Computed values

Q: What does r2SCAN+rVV10 give for a P4mm BaTiO3(001) ferroelectric capacitor with SrO-terminated SrRuO3(001) top and bottom electrodes in short circuit (25 cation planes thick, ending in TiO2, cubic perovskite SrRuO3 strained to fit the film, abrupt single-domain model, planes counted from the interface that the polarization points away from) (remark: not checked against measurements)?
A: The cation ⟨q_Bader⟩ in cation layer 19 is 2.30 e, the cation ⟨q_Bader⟩ in cation layer 20 is 1.56 e, the cation ⟨q_Bader⟩ in cation layer 21 is 2.30 e, the cation ⟨q_Bader⟩ in cation layer 22 is 1.56 e, the cation ⟨q_Bader⟩ in cation layer 23 is 2.30 e and the cation ⟨q_Bader⟩ in cation layer 24 is 1.56 e.